When orthorhombic IInPbSe (Pmmn) is calculated with HSE06, the theoretical band gap E_g is 1.32 eV.

We ran r²SCAN on tetragonal hafnium aluminum silicide Hf₃Al₇Si₂ (I4̄m2) and found that its formation energy from the elements is -0.41 eV atom⁻¹.

When orthorhombic Li₃O₁₆Sb₈Ta (C222) is calculated with HSE06, the theoretical band gap E_g is 3.08 eV.

When orthorhombic copper magnesium oxide Cu₂MgO₃ (Pmmn) is calculated with r2SCAN+U+rVV10, the incompressibility is 120 GPa.